Simulation summary

With PET-MAD-S 1.6 (machine-learned potential), we obtain for tetragonal MgScTi in I4mm (remark: without LO-TO splitting) an ω_max(Γ) of 240 cm^-1. With DFT-r2SCAN, we obtain for rhombohedral In3GaP3Sb in R3m (+3% uniaxial strain along [1-100]) (remark: without LO-TO splitting) an ω_max(Γ) of 349 cm^-1. With PET-MAD-S 1.6 (machine-learned potential), we obtain for orthorhombic Ga5PAs4 in Imm2 (remark: without LO-TO splitting) an ω_max(Γ) of 344 cm^-1. With DFT-r2SCAN, we obtain for tetragonal ZnTlAlS4 in I-4 (remark: without LO-TO splitting) an ω_max(Γ) of 434 cm^-1.